DFT results

Ag3In (Pmmn), (100) surface, 7.1 Å film
functional: r²SCAN
avg. NN distance r_NN: 2.941 angstrom
slab thickness d between the centres of the outermost atoms: 5.077 angstrom
minimum nearest-neighbour distance: 2.908 angstrom

Hf₃RhCo₂Al₃, (10-10)-oriented film, film thickness ~12 Å, plane indexed on the ordered lattice, Zr replacing the outermost Hf atoms
functional: GGA-PBEsol
avg. NN distance r_NN: 2.514 angstrom
geometric thickness (center to center of the outermost atoms): 10.53 angstrom
distance from a substituted site to the nearest host atom in the film: 2.470 angstrom

V3Mo2Ru (P4/mmm), (110) surface, 8.5 Å film
functional: r²SCAN
avg. NN distance r_NN: 2.542 angstrom
slab thickness d between the centres of the outermost atoms: 6.452 angstrom
minimum nearest-neighbour distance: 2.446 angstrom

MnAs₂F₁₂ (P-1), 2D sheet, 2-layer
functional: r²SCAN+rVV10
avg. NN distance r_NN: 1.764 angstrom
geometric thickness (center to center of the outermost atoms): 14.92 angstrom
avg. interlayer spacing: 7.983 angstrom

LaYBi (I4/mmm), (001) surface, 8.9 Å film
functional: r²SCAN
avg. NN distance r_NN: 3.221 angstrom
slab thickness d between the centres of the outermost atoms: 5.960 angstrom
minimum nearest-neighbour distance: 3.215 angstrom

FePtNi (C2), (100) surface, 8.5 Å film
functional: r²SCAN
avg. NN distance r_NN: 2.532 angstrom
slab thickness d between the centres of the outermost atoms: 6.461 angstrom
minimum nearest-neighbour distance: 2.494 angstrom

Pt₄Si(100) surface (P4/nmm), 3.9 Å thick
functional: r²SCAN
avg. NN distance r_NN: 2.436 angstrom
slab thickness d between the centres of the outermost atoms: 2.734 angstrom
minimum nearest-neighbour distance: 2.381 angstrom

ScRu2CoGa4 (R-3m), (11-20) surface, 8.5 Å film
functional: r²SCAN
avg. NN distance r_NN: 2.530 angstrom
slab thickness d between the centres of the outermost atoms: 7.053 angstrom
minimum nearest-neighbour distance: 2.474 angstrom

orthorhombic NiGe (Pnma), (010) surface, 3.4 Å film
functional: r²SCAN
avg. NN distance r_NN: 2.346 angstrom
slab thickness d between the centres of the outermost atoms: 2.548 angstrom
minimum nearest-neighbour distance: 2.346 angstrom

K₂Li₂SnTe₄(110) surface (Fmm2), 4.3 Å thick
functional: GGA-PBEsol
avg. NN distance r_NN: 2.916 angstrom
slab thickness d between the centres of the outermost atoms: 3.122 angstrom
minimum nearest-neighbour distance: 2.749 angstrom

Ba₄SbTe₂Br(100) surface (I4/mmm), 6.9 Å thick
functional: HSE
avg. NN distance r_NN: 3.390 angstrom
slab thickness d between the centres of the outermost atoms: 3.669 angstrom
minimum nearest-neighbour distance: 3.307 angstrom

LaYIrGa, (010)-oriented film, film thickness ~10 Å, plane indexed on the ordered lattice, Sn replacing the outermost Ga atoms
functional: GGA-PBEsol
avg. NN distance r_NN: 2.724 angstrom
geometric thickness (center to center of the outermost atoms): 9.118 angstrom
distance from a substituted site to the nearest host atom in the film: 2.664 angstrom

MoZn₃(111) surface (Pm-3m), 11.0 Å thick
functional: r²SCAN
avg. NN distance r_NN: 2.639 angstrom
slab thickness d between the centres of the outermost atoms: 9.075 angstrom
minimum nearest-neighbour distance: 2.586 angstrom

ordered Mg₀.₂Cd₀.₄Hg₀.₄S(100) surface (Imm2), 8.2 Å thick
functional: r²SCAN
avg. NN distance r_NN: 2.463 angstrom
slab thickness d between the centres of the outermost atoms: 6.660 angstrom
minimum nearest-neighbour distance: 2.389 angstrom

SrSb₂(010) surface (P2₁/m), 6.5 Å thick
functional: GGA-PBEsol
avg. NN distance r_NN: 3.018 angstrom
slab thickness d between the centres of the outermost atoms: 4.674 angstrom
minimum nearest-neighbour distance: 2.831 angstrom

Sc2CrC2 (C2/m), (001) surface, 22.0 Å film
functional: r²SCAN
avg. NN distance r_NN: 1.991 angstrom
slab thickness d between the centres of the outermost atoms: 20.89 angstrom
minimum nearest-neighbour distance: 1.769 angstrom

Ga₂BAs₂Sb(100) surface (Imm2), 3.9 Å thick
functional: HSE
avg. NN distance r_NN: 2.183 angstrom
slab thickness d between the centres of the outermost atoms: 2.650 angstrom
minimum nearest-neighbour distance: 2.027 angstrom

Zr₅S₂(001) surface (C2/c), 9.6 Å thick
functional: r²SCAN
avg. NN distance r_NN: 2.603 angstrom
slab thickness d between the centres of the outermost atoms: 8.465 angstrom
minimum nearest-neighbour distance: 2.527 angstrom

tetragonal thallium monosulfide(100) surface (I4/mcm), 7.7 Å thick
functional: r²SCAN
avg. NN distance r_NN: 2.718 angstrom
slab thickness d between the centres of the outermost atoms: 6.608 angstrom
minimum nearest-neighbour distance: 2.519 angstrom

BaInGe(11-20) surface (P3m1), 6.8 Å thick
functional: r²SCAN
avg. NN distance r_NN: 2.932 angstrom
slab thickness d between the centres of the outermost atoms: 4.846 angstrom
minimum nearest-neighbour distance: 2.619 angstrom

Fe8Si (I4/mmm), (101) surface, 6.2 Å film
functional: GGA-PBEsol
avg. NN distance r_NN: 2.388 angstrom
slab thickness d between the centres of the outermost atoms: 5.517 angstrom
minimum nearest-neighbour distance: 2.367 angstrom

Mo₆Ag(010) surface (Fmmm), 4.4 Å thick
functional: r²SCAN
avg. NN distance r_NN: 2.550 angstrom
slab thickness d between the centres of the outermost atoms: 2.504 angstrom
minimum nearest-neighbour distance: 2.376 angstrom

Mg3PtPd, (001) film, about 9 Å thick ({110} on the underlying tetragonal axes), with Li for the outermost Mg
functional: GGA-PBEsol
avg. NN distance r_NN: 2.577 angstrom
geometric thickness (center to center of the outermost atoms): 7.160 angstrom
distance from a substituted site to the nearest host atom in the film: 2.577 angstrom

Cd₂ZnS₂Te(11-20) surface (P3m1), 4.1 Å thick
functional: r²SCAN
avg. NN distance r_NN: 2.419 angstrom
slab thickness d between the centres of the outermost atoms: 3.170 angstrom
minimum nearest-neighbour distance: 2.250 angstrom

SnSeTe(010) surface (Pnma), 4.0 Å thick
functional: GGA-PBEsol
avg. NN distance r_NN: 2.656 angstrom
slab thickness d between the centres of the outermost atoms: 2.460 angstrom
minimum nearest-neighbour distance: 2.614 angstrom

MoCo₂Ni(100) surface (I-4m2), 7.1 Å thick
functional: r²SCAN
avg. NN distance r_NN: 2.478 angstrom
slab thickness d between the centres of the outermost atoms: 5.498 angstrom
minimum nearest-neighbour distance: 2.442 angstrom

FeTi₂Si₂(010) surface (C2/m), 5.6 Å thick
functional: r²SCAN
avg. NN distance r_NN: 2.394 angstrom
slab thickness d between the centres of the outermost atoms: 4.255 angstrom
minimum nearest-neighbour distance: 2.289 angstrom

ordered Hf₀.₂₅Ti₁.₇₅N(010) surface (Imm2), 3.5 Å thick
functional: r²SCAN
avg. NN distance r_NN: 2.022 angstrom
slab thickness d between the centres of the outermost atoms: 2.578 angstrom
minimum nearest-neighbour distance: 1.988 angstrom

Sc₄ZrNi₅(110) surface (P4/mmm), 8.8 Å thick
functional: r²SCAN
avg. NN distance r_NN: 2.568 angstrom
slab thickness d between the centres of the outermost atoms: 7.088 angstrom
minimum nearest-neighbour distance: 2.514 angstrom

AgCu₅(110) surface (P4/mmm), 7.5 Å thick
functional: r²SCAN
avg. NN distance r_NN: 2.477 angstrom
slab thickness d between the centres of the outermost atoms: 6.128 angstrom
minimum nearest-neighbour distance: 2.419 angstrom

NaBGeO₄(100) surface (I-4), 4.8 Å thick
functional: HSE
avg. NN distance r_NN: 1.617 angstrom
slab thickness d between the centres of the outermost atoms: 3.686 angstrom
minimum nearest-neighbour distance: 1.438 angstrom

lanthanum(II) bromide (R3m), 2D sheet, thickness 1 layer
functional: rev-vdW-DF2
avg. NN distance r_NN: 3.042 angstrom
geometric thickness (center to center of the outermost atoms): 3.852 angstrom
lattice parameter a: 4.079 angstrom